Computed values

indium phosphide, P$_{\mathrm{In}}$, charge +1, spin 1/2, about C3v symmetry, nucleus: In with 4 P at 2.54 to 2.65 Å, 4.8 Å from the atom with the most spin, mean of 6 alike / r2SCAN on HSE06 geometries (remark: its structure isn't quite that of the measured centre) / net spin on the atom (in its Voronoi cell) 0.000 electrons
monoclinic zirconium dioxide (P2$_1$/c), Sc$_{\mathrm{Zr}}$–v$_{\mathrm{O}}$, charge 0, spin 1/2, on the O site with 3 Zr at a mean 2.09 Å, about C1 symmetry, nucleus: Zr with 7 O at 2.06 to 2.27 Å, 3.4 Å from the atom with the most spin / r2SCAN on HSE06 geometries / net spin on the atom (in its Voronoi cell) 0.008 electrons
monoclinic hafnia (P2$_1$/c), Lu$_{\mathrm{Hf}}$–Cu$_{\mathrm{i}}$, charge +1, spin 1/2, about C1 symmetry, nucleus: Hf with 7 O at 2.05 to 2.20 Å and 1 Cu at 2.55 Å, 2.55 Å from the atom with the most spin / PBEsol on HSE06 geometries / net spin on the atom (in its Voronoi cell) -0.004 electrons
bixbyite indium(III) oxide (Ia-3), Cr$_{\mathrm{In}}$, charge +2, spin 1/2, on the In site with 6 O at a mean 2.19 Å, about C2 symmetry, nucleus: Cr with 6 O at 1.73 to 2.24 Å, part of the defect and with the most spin / DD-PBE0 on HSE06 geometries / net spin on the atom (in its Voronoi cell) 1.154 electrons
β-silicon nitride, Re$_{\mathrm{Si}}$, charge 0, spin 1/2, about Cs symmetry, nucleus: Si with 4 N at 1.69 to 1.74 Å, 3.03 Å from the atom with the most spin, mean of 2 alike / HSE / net spin on the atom (in its Voronoi cell) 0.007 electrons / net p spin on the atom (in its PAW sphere) 0.001 electrons / net d spin on the atom (in its PAW sphere) 0.002 electrons
aluminum nitride, S$_{\mathrm{N}}$–v$_{\mathrm{N}}$, charge -1, spin 1/2, about C1 symmetry, nucleus: S with 4 Al at 2.21 to 2.33 Å, part of the defect, 3.46 Å from the atom with the most spin / HSE / net spin on the atom (in its Voronoi cell) 0.012 electrons / net d spin on the atom (in its PAW sphere) 0.002 electrons
theta-aluminum oxide, v$_{\mathrm{O}}$–v$_{\mathrm{O}}$, charge +1, spin 1/2, on the O site with 3 Al at a mean 1.83 Å and the O site with 3 Al at a mean 1.79 Å, about C1 symmetry, nucleus: Al with 2 O at 1.78 to 1.81 Å, with the most spin / PBEsol on HSE06 geometries (remark: this charge is never the stable one) / net spin on the atom (in its Voronoi cell) 0.281 electrons
rutile SnO2 (P42/mnm), In on Sn's site next to In on Sn's site, charge +1, spin 3/2, about C1 symmetry, nucleus: Sn with 6 O at 2.01 to 2.16 Å, 5.17 Å from the atom with the most spin / PBEsol on HSE06 geometries (remark: a lower, rearranged state exists; a state with opposed spins is lower; the ground state is unsure; not a gapped ground state in this method) / net spin on the atom (in its Voronoi cell) -0.006 electrons
4H-silicon carbide, C$_{\mathrm{Si}}$–F$_{\mathrm{C}}$, 4H polytype, charge +2, spin 1/2, on the hexagonal site of Si and the quasi-cubic site of C, about Cs symmetry, nucleus: Si with 4 C at 1.87 to 1.92 Å, 2.69 Å from the atom with the most spin, mean of 2 alike / HSE / net spin on the atom (in its Voronoi cell) 0.038 electrons / net s spin on the atom (in its PAW sphere) 0.008 electrons / net p spin on the atom (in its PAW sphere) 0.011 electrons / net d spin on the atom (in its PAW sphere) 0.006 electrons
HZO (Pc), La$_{\mathrm{Zr}}$–W$_{\mathrm{Hf}}$, polar orthorhombic phase, Hf and Zr in alternate (001) planes, charge -1, spin 1, about C1 symmetry, nucleus: W with 7 O at 1.93 to 2.26 Å, part of the defect and with the most spin / HSE / net spin on the atom (in its Voronoi cell) 1.503 electrons / net s spin on the atom (in its PAW sphere) 0.071 electrons / net p spin on the atom (in its PAW sphere) 0.006 electrons / net d spin on the atom (in its PAW sphere) 1.431 electrons / net f spin on the atom (in its PAW sphere) 0.001 electrons
tetragonal hafnium silicate (I4$_1$/amd), Al$_{\mathrm{Si}}$–La$_{\mathrm{Hf}}$, charge -1, spin 1/2, about C1 symmetry, nucleus: Hf with 8 O at 2.05 to 2.30 Å, 2.05 Å from the atom with the most spin / DD-PBE0 on HSE06 geometries / net spin on the atom (in its Voronoi cell) -0.013 electrons
C (Fd-3m), Mg on C's site next to Sn on C's site, charge -1, spin 1/2, about C1 symmetry, nucleus: Sn with 6 C at 1.99 to 2.31 Å and 1 Mg at 2.30 Å, part of the defect, 3.47 Å from the atom with the most spin / DD-PBE0 on HSE06 geometries / net spin on the atom (in its Voronoi cell) 0.005 electrons
magnesium oxide, Ti$_{\mathrm{Mg}}$–v$_{\mathrm{O}}$, charge +1, spin 1/2, about C2v symmetry, nucleus: Ti with 5 O at 2.01 to 2.13 Å, part of the defect and with the most spin / HSE / net spin on the atom (in its Voronoi cell) 0.920 electrons / net s spin on the atom (in its PAW sphere) 0.008 electrons / net p spin on the atom (in its PAW sphere) 0.009 electrons / net d spin on the atom (in its PAW sphere) 0.852 electrons
anatase TiO2 (I41/amd), N on O's site next to Y on Ti's site, charge +1, spin 1/2, about Cs symmetry, nucleus: Y with 5 O at 2.12 to 2.26 Å and 1 N at 2.42 Å, part of the defect, 2.42 Å from the atom with the most spin / HSE / net spin on the atom (in its Voronoi cell) 0.004 electrons / net s spin on the atom (in its PAW sphere) -0.001 electrons / net p spin on the atom (in its PAW sphere) -0.002 electrons / net d spin on the atom (in its PAW sphere) 0.002 electrons / net f spin on the atom (in its PAW sphere) 0.001 electrons
tetragonal SrTiO3 (I4/mcm), Mn on Ti's site, charge -1, spin 2, about C1 symmetry, nucleus: Ti with 6 O at 1.83 to 2.04 Å, 3.91 Å from the atom with the most spin / r2SCAN on HSE06 geometries (remark: some of the distortion may be the host's own) / net spin on the atom (in its Voronoi cell) 0.030 electrons
hexagonal lanthana, N$_{\mathrm{O}}$–Y$_{\mathrm{La}}$, charge 0, spin 1/2, on the O site with 6 La at a mean 2.73 Å, about Cs symmetry, nucleus: La with 6 O at 2.35 to 2.73 Å and 1 N at 2.87 Å, 2.87 Å from the atom with the most spin / DD-PBE0 on HSE06 geometries / net spin on the atom (in its Voronoi cell) -0.001 electrons